C diffusion along the Σ9 (111)/(-1-15)[1-10] asymmetric tilt grain boundary in fcc Cu
functional: PBEsol
remark: the same calculation in r2SCAN missed its lab check; metastable, as the host can rebuild around the defect
energy of the interstitial C above the most stable state of C there: 0.00 eV